First-principles data

r2SCAN meta-GGA run on CsK2IrH6 (space group Fm-3m) finished: formation enthalpy = -0.4 eV/atom
r2SCAN meta-GGA run on Ba6Y2Al4O15 (space group P2/c) finished: Y-site V_zz = 6.71 ×10²¹ V/m², asymmetry parameter η of the Y EFG tensor = 0.68
r2SCAN meta-GGA run on NiZn2Al (space group Pmmn) finished: ratio of absorption cross-section to particle volume for a small sphere suspended in water at wavelengths of 400 to 700 nm = 10 μm²/μm³, ratio of absorption cross-section to particle volume for a small sphere suspended in water at wavelengths of 700 to 1350 nm = 7.1 μm²/μm³
r2SCAN meta-GGA run on Sc2Zr3In3 (space group Pmmm) finished: number of 3d electrons per scandium atom in filled states = 1.8, normalized first moment of the occupied Sc 3d projected density of states about E_F = -1.35 eV, number of 4d electrons per zirconium atom in filled states = 3.2, normalized first moment of the occupied Zr 4d projected density of states about E_F = -1.35 eV, number of 5s electrons per indium atom in filled states = 1.1, normalized first moment of the occupied In 5s projected density of states about E_F = -6.06 eV
r2SCAN meta-GGA run on CoRh (space group P-6m2) finished: Co atomic magnetic moment μ(Co) = 2.18 μ_B, Rh atomic magnetic moment μ(Rh) = 0.73 μ_B
r2SCAN meta-GGA run on ordered Mg0.2Zn0.8Ni (space group P4/mmm) finished: ε_2^inter(3 eV) = 6.2, ε_2^inter(5 eV) = 6.2
r²SCAN + SOC run on C8H7ClO2S (space group P21/c) finished: r2SCAN E_g w/ SOC = 3.18 eV
r2SCAN meta-GGA run on Ba3MgRuIrO9 (space group P-3m1), iridium-193 Mössbauer spectra finished: δ_IS (Ir, rel. to Ir metal) = -0.07 mm/s
r2SCAN meta-GGA run on Hf2Ni2AlBi (space group I-42d) finished: shear modulus = 79.8 GPa, modulus of elasticity = 199 GPa, Poisson ratio (ν) = 0.24, density ρ = 10.6 g/cm3, modulus of hydrostatic compression = 130 GPa, universal anisotropy index A^U = 0.03
r²SCAN+rVV10 shifted to the HSE06 gap run on C16H12CdN6S4 (space group P21/c) finished: calculated onset energy in excess of the band gap E_g = 0.17 eV, direct absorption onset at α = 10 μm⁻¹ = 2.77 eV, absorption coefficient at 589 nm from direct transitions = 0.023 per μm, ideal solar cell efficiency for a 0.5 μm thick absorber with direct absorption only = 15.6 %
r2SCAN meta-GGA run on MgMn4GaC2 (space group P-6m2) finished: shear modulus = 87.9 GPa, modulus of elasticity = 214 GPa, Poisson ratio (ν) = 0.22, density ρ = 5.80 g/cm3, modulus of hydrostatic compression = 127 GPa, universal anisotropy index A^U = 0.11
r2SCAN meta-GGA run on Mg3Zr4 (space group P63/m) finished: ħω_p = 2.09 eV, Fermi velocity v_F (rms) = 2.18 ×10⁵ m/s, product of resistivity and mean free path = 27.9 ×10⁻¹⁶ Ω m², minimum plasma energy ħω_p = 1.79 eV, max. plasma freq. = 2.60 eV, ρ_0λ along the best axis = 17.1 ×10⁻¹⁶ Ω m²